First-principles data

Task: estimate the DFT (r2SCAN) result for La3Cu4Ge4 (space group Immm).
Answer: intensity reflection coefficient at 450 nm 50 %, intensity reflection coefficient at 550 nm 48 %, intensity reflection coefficient at 633 nm 47 % and intensity reflection coefficient at 650 nm 47 %

Q: What does DFT (r2SCAN) give for Mg3AgZn8 (space group R3m)?
A: The intensity reflection coefficient at 450 nm is 79 %, the intensity reflection coefficient at 550 nm is 78 %, the intensity reflection coefficient at 633 nm is 75 % and the intensity reflection coefficient at 650 nm is 74 %.

Task: estimate the DFT (r2SCAN) result for LaAu2Ga (space group P63/mmc).
Answer: intensity reflection coefficient at 450 nm 42 %, intensity reflection coefficient at 550 nm 47 %, intensity reflection coefficient at 633 nm 49 % and intensity reflection coefficient at 650 nm 49 %

Task: estimate the DFT (r2SCAN) result for Y5Rh2Ag (space group I4/mcm).
Answer: intensity reflection coefficient at 450 nm 49 %, intensity reflection coefficient at 550 nm 53 %, intensity reflection coefficient at 633 nm 56 % and intensity reflection coefficient at 650 nm 56 %